Calculated properties

WSi2, step along [1-10] on the (110) surface, C11b structure, unreconstructed, one layer high, from the vicinal (2 2 -1) surface with terraces 15.6 Å wide, third lowest-energy edge termination in PBEsol at midway chemical potentials, whose least coordinated atom is W with 5 neighbours, with 1 fewer Si atom per period than the crystal and its terraces would have by RPBE on rescaled PBEsol geometries (remark: such dipoles came out smaller than the few measured ones) -> step dipole moment per repeat unit (positive when it reduces the work function) 0.416 D
aqueous conversion of [Ba(HPO4)(H2O)7] (square antiprismatic, singlet, ligand bound by 1 phosphoryl O, protonated at phosphoryl O) to [Ba(HPO4)(H2O)8] (capped square antiprismatic, singlet, ligand bound by 1 phosphoryl O, protonated at phosphoryl O), balanced by liquid water; ligand, in any protonation state: phosphate by ωB97M-V/SMD//B3LYP-D4 with 12 explicit outer waters and a learned potential's vibrations (remark: not checked against measurements; unsure by about 10 kJ/mol) -> standard ΔG at 25 °C 13.0 kJ/mol
substitutional Cu on the Rh site 0.8 Å below the Si-terminated (011) surface of MnP-type RhSi, lattice parameters b < a < c by rev-vdW-DF2 -> Cu height above the topmost atoms of the clean surface -0.71 Å, Cu displacement from the ideal lattice site 0.12 Å, r(Cu–nearest Si) 2.37 Å, r(Cu–nearest Rh) 2.74 Å, Bader charge on Cu -0.01 e, maximum relaxation distance of any host atom 0.16 Å
a-In-Zn-O (cation ratio In:Zn = 1:2), In atom (neighbours O at 2.05, 2.05, 2.08 and 2.10 Å; nearest metal Zn at 3.06 Å; 2.52 Å from the defect) at an O vacancy (charge +1; the missing O was bonded to 4 In; nearest metals In at 1.9 Å, In at 2.0 Å, In at 2.5 Å, Zn at 2.9 Å and In at 3.0 Å) by LAK on r2SCAN geometries (remark: not checked against measurements; a learned potential made the glass; it may ionize in a larger cell; the isotropic part lacks core polarization; this form is never the stable one in HSE06) -> ¹¹⁵In isotropic hyperfine coupling constant 4.6 MHz, ¹¹⁵In HFCC (smallest-magnitude principal component) 1.9 MHz, ¹¹⁵In hyperfine interaction along the principal axis of second-strongest coupling 3.0 MHz, ¹¹⁵In hyperfine interaction along the principal axis of strongest coupling 8.9 MHz
gas-phase reaction [LuF3]2 → 2 LuF3 by ωB97M(2)//PBE0-D3(BJ) (remark: not checked against measurements) -> ΔH$_{diss}$(298 K) 274.4 kJ/mol
H-terminated Si$_{0.5}$Ge$_{0.5}$(100)-(2×1) with one H per dimer atom, etch step (*Ge)(*Si)SiF2 + HF(g) → (*Ge)SiF3 + *SiH (HF breaking the Si-Si back bond; once the site has reacted with 1 HF), at the Si that starts bonded to F at 1.60, F at 1.61, Si at 2.35 and Ge at 2.39 Å, whose 2.35 Å bond breaks, 1.22 nm² cell by HSE06-D3(BJ)//r2SCAN+rVV10 with a ωB97M-V cluster correction (remark: r2SCAN+rVV10 missed its lab check on barriers; one random arrangement of the alloy) -> E$_{a}$ (from the adsorbed state) 1.75 eV, TS energy relative to isolated reactants 1.50 eV, reverse barrier 2.83 eV
atomic O on O-precovered Mo(110) (11.4 O/nm²), 1.75 nm² surface supercell by r2SCAN+rVV10//rev-vdW-DF2 (remark: the same calculation in rev-vdW-DF2 missed its lab check on clean surfaces; the layer rearranges into a lower form than its reference) -> energy of formation from H$_{2}$O(g) and H$_{2}$(g) -1.12 eV
reaction COF$_{2}$(g) + e⁻ → FCO⁺(g) + F⁻(g) + e⁻ by B2GP-PLYP-D3(BJ)//ωB97X-D3(BJ) (remark: not checked against measurements) -> thermochemical threshold at 0 K 11.09 eV